DFT (r2SCAN) predicts that tetragonal K2WF4Cl2 (No. 123) has a theoretical band gap of 0.00 eV.
DFT (PBEsol) predicts that tetragonal Ba3Mo2O7 (No. 139) (on the lattice of Ba3Zr2O7) has a theoretical band gap of 0.00 eV.